Computed values

Formula; Symmetry; Case; Method; Remark; Substitution energy E_sub [eV]
C11b CuHf2; -; manganese substituting for hafnium (Mn_Hf), 1 in every 18 substituted; PET-OMat-S (machine-learned potential); -; 1.12
CuPt-ordered GaInSb2; R3m; tin substituting for indium (Sn_In), 1 in every 7 substituted; PET-OMAD-S (machine-learned potential); -; 0.18
Cr2WP3; P-6m2; iron substituting for chromium (Fe_Cr), 1 in every 8 substituted; r2SCAN+rVV10; doubtful; 0.44
PbSn3Co4Nb4; P-43m; aluminum substituting for tin (Al_Sn), 1 in every 6 substituted; PBEsol; -; 0.68
NbTaC2; P-6m2; lead substituting for tantalum (Pb_Ta) (site 1 of 2), 1 in every 9 substituted; MACE-MPA-0 (machine-learned potential); -; 4.97
Ge3Si3N8; R3; carbon substituting for nitrogen (C_N) (next to 2 Ge and 1 Si), 1 in every 16 substituted; PBE; -; 2.42
Al2PSb; P-4m2; silicon substituting for antimony (Si_Sb), 1 in every 8 substituted; LDA; doubtful: it includes the strain energy of another functional's geometry; 1.07
Al3Pt2; P-3m1; indium substituting for aluminum (In_Al) (11-fold site), 1 in every 18 substituted; MACE-MPA-0 (machine-learned potential); -; 1.16
PtK2S2; C2/m; copper substituting for platinum (Cu_Pt), 1 in every 7 substituted; PET-OMat-S (machine-learned potential); -; 0.91
Ge2Si3; C2/m; antimony substituting for germanium (Sb_Ge) (next to 4 Ge), 1 in every 12 substituted; PBE; -; 0.97
In3Ga4AlP8; Pm; Zn substituting for Ga (site 2 of 4), 1 in 8; SevenNet-0 (machine-learned potential); -; 0.41
tin dioxide; Cmmm; antimony substituting for tin (Sb_Sn) (site 2 of 2), +1% (110) epitaxial strain, dopant fraction 1/8; LDA; doubtful: it includes the strain energy of another functional's geometry; 1.27
orthorhombic Cu3AsS4; -; phosphorus substituting for arsenic (P_As), 1 in every 4 substituted; MACE-MPA-0 (machine-learned potential); -; -0.55
In2PSb; R3m; selenium substituting for antimony (Se_Sb), 1 in every 7 substituted; r2SCAN; -; -0.55
GaIn3Se3S; P3m1; silicon substituting for gallium (Si_Ga), 1 in every 4 substituted; PBE+D3(BJ); doubtful; 1.53
2H-tungsten diselenide; P6_3/mmc; bismuth substituting for selenium (Bi_Se), 1 in every 16 substituted; rVV10; doubtful: it includes the strain energy of another functional's geometry; 2.37